Calculated properties

| Formula | Case | Functional | Remark | Thermodynamic charge-state transition energy (+2/+1) from the valence band top of In0.5Ga0.5As [eV] |
|---|---|---|---|---|
| As_Ga near the Al2O3/cation-terminated In0.5Ga0.5As(001) interface | 3.1 Å inside In0.5Ga0.5As from interface 1, the cation-terminated top In0.5Ga0.5As (001) surface capped by Al2O3 | r²SCAN | one site in one model; one charge is only metastable; the same calculation in HSE06 missed its lab check | -0.02 |